First-principles data

Task: estimate the r²SCAN result for WON (space group P21/c).
Answer: shear modulus 133 GPa and Young's modulus 351 GPa

Task: estimate the HSE result for RbBeAs (space group No. 12).
Answer: theoretical least direct gap 2.26 eV

Q: What does r2SCAN+rVV10 give for KAs₂ (space group No. 12)?
A: The magnetic moment is 0.00 μB/atom.

Q: What does r2SCAN+rVV10 give for NaOH·3H₂O (space group No. 36)?
A: The magnetic moment is 0.00 μB/atom.